First-principles data

| Compound | Space group | System | Functional | Result |
|---|---|---|---|---|
| tetragonal ThRh2Si2 | I4/mmm, tetragonal | bismuth-for-silicon substitution (Bi_Si), substitution level 1/10 | DFT (r2SCAN) | energy of substitution 2.54 eV |
| cubic RbKTiCl6 | F-43m, cubic | - | DFT (LDA) | calculated band gap E_g 1.99 eV |